Bi2AuPd [P-3m1, trigonal], (10-11)-oriented surface, top layer a half-occupied layer of Pd, then Bi
functional: r2SCAN
mean in-plane tensile surface stress: 0.3 N/m

double perovskite Ba2MnWO6 [Fm-3m], (111) surface, ending in half a plane of Mn over BaO3
functional: r2SCAN+U
E_surf: 1.05 J/m²

C2H9BKN [P2_1/c, monoclinic], S(N), in equilibrium with the phases into which the crystal would decompose
functional: r2SCAN+rVV10 with HSE06 band edges
defect formation energy at mid-gap: 3.50 eV

gallium nitride, As(N)–Li(i) complex
functional: HSE06
(+2/+1) level relative to the valence band maximum: 0.01 eV
(+2/+1) level's depth below the conduction band minimum: 3.18 eV

rhodochrosite (manganese carbonate), (10-14)-oriented surface, top layer O, then MnCO
functional: r2SCAN+U
E_surf: 0.51 J/m²

Hf2N2S [Immm, orthorhombic], V(N), in the growth that favours it most
functional: r2SCAN with HSE06 band edges
defect formation energy at mid-gap: 0.87 eV

CaSrNF [R3m, rhombohedral], V(N)
functional: r2SCAN with HSE06 band edges
remark: further charges may be stable
(+3/+2) level relative to the valence band maximum: 0.35 eV
(+3/+2) level's depth below the conduction band minimum: 2.50 eV
(+2/+1) level relative to the valence band maximum: 1.53 eV
(+2/+1) level's depth below the conduction band minimum: 1.32 eV
(+1/0) level relative to the valence band maximum: 2.83 eV
(+1/0) level's depth below the conduction band minimum: 0.02 eV

Y5Sb3 [P6_3/mcm, hexagonal], (10-11)-oriented surface, top layer a half-occupied layer of Y, then Sb
functional: r2SCAN+rVV10
E_surf: 1.19 J/m²

InSBr [P3m1]
functional: r2SCAN+rVV10
layer exfoliation energy: 14.2 meV/Å²
energy per atom required to isolate a layer from the bulk: 60 meV/atom
work function difference ΔΦ between the two faces of the monolayer: 0.35 eV
vertical distance between the top and bottom atoms of a layer: 3.04 Å

Cr5Si3 [I4/mcm], (101) surface, ending in Cr over Si
functional: r2SCAN
mean in-plane tensile surface stress: -1.2 N/m

LaY3O6 [C2], Cl on O's site, site 4c at 0.16 0.41 0.02, in the growth that favours it most
functional: r2SCAN with HSE06 band edges
remark: further charges may be stable
formation energy at the VBM for charge state +1: -2.13 eV

Cu2O [Pn-3m], vacancy of Cu next to interstitial H
functional: HSE06
remark: the host may rearrange around v_Cu(0)
E_bind (Fermi energy at the valence band edge, positive if bound): 2.32 eV
E_bind (neutral pair from neutral constituents, positive if bound): 3.01 eV

BaAg2MgV2O8 [P-3], (10-10) surface, ending in AgO (out of AgVO2) over VO (out of AgVO2) and O, from the bulk band edges
functional: r2SCAN
electron affinity χ: 3.24 eV

aluminum nitride, Y(Al)–Y(Al) complex
functional: HSE06
net magnetic moment of the defect with charge +1: 1 Bohr magnetons
net magnetic moment of the defect with charge 0: 0 Bohr magnetons
net magnetic moment of the defect with charge -1: 1 Bohr magnetons

CdMg2Se3 [Cc, monoclinic], Cd(Se), site 4a at 0.37 0.09 0.12, in the growth that favours it most
functional: r2SCAN+rVV10 with HSE06 band edges
formation energy at the VBM for charge state +4: -0.32 eV
formation energy at the VBM for charge state +3: -0.49 eV
formation energy at the VBM for charge state +2: -0.48 eV
formation energy at the VBM for charge state +1: 1.27 eV
formation energy at the VBM for charge state 0: 3.08 eV
formation energy at the VBM for charge state -1: 6.19 eV

Al2BaSi2 [Pnma, orthorhombic], (100)-oriented surface, top layer a half-occupied layer of Ba, then Si
functional: r2SCAN
E_surf: 0.87 J/m²

cubic Y2O3 [Ia-3], Al on Y's site next to Ca on Y's site
functional: r2SCAN
minimum computed energy of the pair at 5.31 Å relative to the pair at its shortest separation (total charge -1): 0.11 eV
minimum computed energy of the pair at 5.35 Å relative to the pair at its shortest separation (total charge -1): 0.13 eV

PaOIBr [R3m, rhombohedral]
functional: r2SCAN+rVV10
theoretical band-gap energy: 0.00 eV

Cr4Zr2Si5 [Ibam, orthorhombic], V(Cr)⁰, site 8g at 0 0.31 0.25, Cr-rich
functional: r2SCAN
defect formation energy: 1.66 eV

SrSbAsO6 [P312, trigonal], (10-10)-oriented surface, top layer 2 O, then As, from the bulk band edges
functional: r2SCAN
VBM depth below vacuum: 8.89 eV

Mg2Ge3O8 [C2/m, monoclinic], Sb(Ge), site 4h at 0 0.26 0.5, in the growth that favours it most
functional: r2SCAN with HSE06 band edges
formation energy at the VBM for charge state +1: -2.42 eV
formation energy at the VBM for charge state -1: 6.78 eV

MoErO4F [P2_1/c, monoclinic], Dy(Er), in the growth that favours it most
functional: r2SCAN with HSE06 band edges
defect formation energy at mid-gap: -0.01 eV

hexagonal lanthanum oxide [P-3m1, trigonal], C(O)
functional: HSE06
remark: the host may rearrange around C_O(+4)
metastable (+5/+4) level relative to the valence band maximum: 1.63 eV
metastable (+5/+4) level's depth below the conduction band minimum: 3.68 eV
metastable (+4/+3) level relative to the valence band maximum: 3.20 eV
metastable (+4/+3) level's depth below the conduction band minimum: 2.11 eV

Ga2Au2ZrHf [P-6m2, hexagonal], (10-11)-oriented surface, top layer a half-occupied layer of Au, then Ga
functional: r2SCAN
work function: 4.10 eV

YRbO2 [R-3m, rhombohedral], (0001)-oriented surface, top layer a half-occupied layer of Rb, then O, from the bulk band edges
functional: HSE06
remark: The ionisation energy lies outside the usual range, so it may be wrong
VBM depth below vacuum: 2.20 eV

GaInMnF6 [P312, trigonal], (2-1-14)-oriented surface, top layer F, then MnInGaF4
functional: r2SCAN+U
local moment on the manganese atoms nearest the surface: 4.09 Bohr magnetons

monoclinic zirconia [P2_1/c, monoclinic], La(Zr)–N(O) complex
functional: HSE06
net magnetic moment of the defect with charge +3: 1 Bohr magnetons
net magnetic moment of the defect with charge +1: 1 Bohr magnetons
net magnetic moment of the defect with charge 0: 0 Bohr magnetons
net magnetic moment of the defect with charge -2: 0 Bohr magnetons

AgBaP3O9 [P2_12_12_1, orthorhombic], (001)-oriented surface, top layer O, then O and BaO, from the bulk band edges
functional: HSE06
VBM depth below vacuum: 6.62 eV

silica, diffusion of interstitial B, α-quartz, charge state -1
functional: HSE06
remark: The r2SCAN search in the smaller supercell gave a path whose top lies 0.4 eV above this path's highest saddle in that same cell; this method missed its lab check
three-dimensional diffusion barrier: 2.54 eV

baddeleyite-type hafnium oxide, Al(Hf)–S(O) complex
functional: HSE06
remark: a level of Al_Hf–S_O may be missing
metastable (+1/0) level relative to the valence band maximum: 2.72 eV
metastable (+1/0) level's depth below the conduction band minimum: 2.97 eV
metastable (0/-1) level relative to the valence band maximum: 1.75 eV
metastable (0/-1) level's depth below the conduction band minimum: 3.94 eV

magnesium oxide, Ga(Mg)–Ti(Mg) complex
functional: r2SCAN
E_bind ((Ga(Mg)-Ti(Mg))⁺³ from Ga(Mg)⁺¹ + Ti(Mg)⁺², positive if bound): -0.88 eV
E_bind ((Ga(Mg)-Ti(Mg))⁺² from Ga(Mg)⁺¹ + Ti(Mg)⁺¹, positive if bound): -0.41 eV
E_bind ((Ga(Mg)-Ti(Mg))⁺¹ from Ga(Mg)⁺¹ + Ti(Mg)⁰, positive if bound): 0.00 eV
E_bind ((Ga(Mg)-Ti(Mg))⁻¹ from Ga(Mg)⁻¹ + Ti(Mg)⁰, positive if bound): 0.31 eV

diamond-cubic Ge [Fd-3m], Bi on Ge's site next to Si on Ge's site
functional: HSE06
E_bind ((Bi(Ge)-Si(Ge))⁺¹ from Bi(Ge)⁺¹ + Si(Ge)⁰, positive if bound): -0.03 eV